Simulation summary

When Li3FeF6 in Pna21 is calculated with r2SCAN+U, the effective density of valence states at 300 K is 1.3e+21 per cm³, the distance to the next valence band of its spin is 0.00 eV and the distance to the valence top of the other spin is 0.74 eV.
We ran r2SCAN+rVV10 on rhombohedral H$_{2}$I$_{2}$Th in R-3m and found that its electron effective mass is 2.70 electron masses.
When LaIr<sub>4</sub>Sn<sub>6</sub> in I-42m is calculated with r²SCAN, the colour CIELAB (L*) is 75, the colour CIELAB (a*) is -4, the colour CIELAB (b*) is -1 and the colour CIELAB (C*) is 4.
When Ca<sub>4</sub>RhBi in C2/c is calculated with r²SCAN, the log moment slope with log volume is -1.30 and the hydrostatic bulk modulus is 27.3 GPa.
We ran r²SCAN on Ca<sub>2</sub>InGaF<sub>8</sub> in P2/m and found that its elastic constant (C46) is 7.2 GPa.
When KCaTiCl<sub>6</sub> in C2/c is calculated with r2SCAN+U+rVV10, the energy above hull is 14 meV/atom and the density is 2.21 g/cm³.
When V4ZnGeC2 in P-6m2 is calculated with r²SCAN, the permittivity at 633 nm (ε1) is -1.1 and the permittivity at 633 nm (ε2) is 25.
We ran r²SCAN on Ag<sub>3</sub>AuZn<sub>3</sub> in Cmmm and found that its width of hyperbolic range is 0.00 eV and its mean interband ε2 from 800 to 2500 nm is 56.
We ran r²SCAN on CoRhGaAl in F-43m and found that its states at the Fermi level is 0.24 per eV per atom.
We ran HSE on Li2MgRh2O6 in C2/m and found that its sizes of the largest moments within atomic spheres (Rh) is 0.61 μB and its sizes of the largest moments within atomic spheres (O) is 0.15 μB.
We ran r²SCAN on Ce4Si3S12 in R3c and found that its density is 3.97 g/cm³. In the lab, Ce4Si3S12 (R3c) shows a density of 4.028 g/cm³ (trigonal, X-ray density).
We ran r²SCAN on Ca12Ag6Sn in Im-3 and found that its formation energy is -0.28 eV per atom.